First-principles data

Compound; Space group; Case; Theory; Remark; Result
MgO (magnesia); -; Li substitutional on Mg (Li_Mg), charge 0, spin 1/2, about C4v symmetry, nucleus: O with 5 Mg at 2.06 to 2.09 Å and 1 Li at 2.15 Å, 3.0 Å from the atom with the most spin, mean of 4 alike; PBEsol on HSE06 geometries; HSE06, which gave the structure, may spread the hole too far; "isotropic hyperfine parameter a for ¹⁷O -1.43 MHz; anisotropic part b of the ¹⁷O hyperfine interaction (A∥ = a_iso + 2b) -6.97 MHz; ¹⁷O nuclear quadrupole coupling e²Qq/h -0.88 MHz; local spin population from Voronoi analysis 0.045 electrons"
monoclinic hafnia; -; defect pair of an In substitutional on Hf and a Lu substitutional on Hf (In_Hf–Lu_Hf), charge -1, spin 1/2, about C1 symmetry, nucleus: O with 1 Hf at 2.10 Å, 1 Lu at 2.23 Å and 1 In at 2.28 Å, with the most spin; HSE06; this charge is never the stable one; "isotropic hyperfine parameter a for ¹⁷O -42.9 MHz; anisotropic part b of the ¹⁷O hyperfine interaction (A∥ = a_iso + 2b) -124 MHz; ¹⁷O nuclear quadrupole coupling e²Qq/h -14.9 MHz; EFG asymmetry parameter η 0.13; local spin population from Voronoi analysis 0.843 electrons; site-projected net spin of s character (PAW sphere) 0.011 electrons"
ordered Hf₀.₅Zr₀.₅O₂; No. 7; defect pair of an Al substitutional on Zr and a Si substitutional on Hf (Al_Zr–Si_Hf), polar orthorhombic phase, Hf and Zr in alternate (001) planes, charge 0, spin 1/2, about C1 symmetry, nucleus: O with 1 Si at 1.86 Å, 1 Hf at 2.10 Å and 1 Zr at 2.25 Å, 2.23 Å from the atom with the most spin; PBEsol on HSE06 geometries; a lower, rearranged state exists; "isotropic hyperfine parameter a for ¹⁷O -35.9 MHz; anisotropic part b of the ¹⁷O hyperfine interaction (A∥ = a_iso + 2b) -44.6 MHz; ¹⁷O nuclear quadrupole coupling e²Qq/h -3.24 MHz; local spin population from Voronoi analysis 0.280 electrons"
α-Al2O3; R-3c; Si on Al's site next to Si on Al's site, charge +1, spin 1/2, about C1 symmetry, nucleus: O with 1 Si at 1.73 Å and 3 Al at 1.89 to 2.07 Å, 1.73 Å from the atom with the most spin; DD-PBE0 on HSE06 geometries; this charge is never the stable one; "isotropic hyperfine parameter a for ¹⁷O -91.4 MHz; anisotropic part b of the ¹⁷O hyperfine interaction (A∥ = a_iso + 2b) -8.16 MHz; local spin population from Voronoi analysis 0.053 electrons"
monoclinic ZrO2; P21/c; C on O's site next to Ge on Zr's site, charge +1, spin 1/2, on the O site with 4 Zr at a mean 2.21 Å, about C1 symmetry, nucleus: O with 3 Zr at 2.09 to 2.22 Å, 2.83 Å from the atom with the most spin; DD-PBE0 on HSE06 geometries; this charge is never the stable one; "isotropic hyperfine parameter a for ¹⁷O -5.19 MHz; anisotropic part b of the ¹⁷O hyperfine interaction (A∥ = a_iso + 2b) -1.39 MHz; ¹⁷O nuclear quadrupole coupling e²Qq/h 0.86 MHz; local spin population from Voronoi analysis 0.009 electrons"
ZrSiO4; I41/amd; P on Si's site next to a vacancy of Zr, charge 0, spin 1/2, about C1 symmetry, nucleus: O with 1 Si at 1.63 Å and 2 Zr at 2.13 to 2.33 Å, 2.76 Å from the atom with the most spin; DD-PBE0 on HSE06 geometries; this charge is never the stable one; "isotropic hyperfine parameter a for ¹⁷O -6.22 MHz; anisotropic part b of the ¹⁷O hyperfine interaction (A∥ = a_iso + 2b) -5.44 MHz; local spin population from Voronoi analysis 0.028 electrons"
beta-Ga2O3; C2/m; Pd on Ga's site, charge -1, spin 1, on the Ga site with 6 O at a mean 2.00 Å, about Cs symmetry, nucleus: O with 2 Ga at 1.79 Å and 1 Pd at 2.12 Å, 2.12 Å from the atom with the most spin; DD-PBE0 on HSE06 geometries; -; "isotropic hyperfine parameter a for ¹⁷O -47.3 MHz; anisotropic part b of the ¹⁷O hyperfine interaction (A∥ = a_iso + 2b) -5.93 MHz; ¹⁷O nuclear quadrupole coupling e²Qq/h 6.62 MHz; local spin population from Voronoi analysis 0.070 electrons"
alpha-quartz SiO2; P3221; Hf on Si's site next to interstitial Cu, charge 0, spin 1/2, about C1 symmetry, nucleus: O with 2 Si at 1.63 to 1.64 Å and 1 Cu at 2.17 Å, 2.17 Å from the atom with the most spin; r²SCAN on HSE06 geometries; "this charge is never the stable one; in a test radical the isotropic part was over 25% off the all-electron value"; "isotropic hyperfine parameter a for ¹⁷O -28.2 MHz; anisotropic part b of the ¹⁷O hyperfine interaction (A∥ = a_iso + 2b) -2.33 MHz"
hexagonal lanthana; No. 164; defect pair of a N substitutional on O and a Sr substitutional on La (N_O–Sr_La), charge +3, spin 1/2, on the O site with 4 La at a mean 2.39 Å, about C1 symmetry, nucleus: O with 3 La at 2.36 to 2.40 Å and 1 Sr at 2.42 Å, 3.18 Å from the atom with the most spin; DD-PBE0 on HSE06 geometries; -; "isotropic hyperfine parameter a for ¹⁷O -1.23 MHz; anisotropic part b of the ¹⁷O hyperfine interaction (A∥ = a_iso + 2b) -1.05 MHz; ¹⁷O nuclear quadrupole coupling e²Qq/h 0.68 MHz; local spin population from Voronoi analysis 0.005 electrons"
HfSiO₄ (hafnium orthosilicate); No. 141; defect pair of a P substitutional on Si and an Y substitutional on Hf (P_Si–Y_Hf), charge -1, spin 1/2, about C1 symmetry, nucleus: O with 1 P at 1.61 Å and 2 Hf at 2.19 to 2.30 Å, 1.61 Å from the atom with the most spin; PBEsol on HSE06 geometries; this charge is never the stable one; "isotropic hyperfine parameter a for ¹⁷O -30.3 MHz; anisotropic part b of the ¹⁷O hyperfine interaction (A∥ = a_iso + 2b) -5.38 MHz; ¹⁷O nuclear quadrupole coupling e²Qq/h -5.39 MHz; local spin population from Voronoi analysis 0.038 electrons"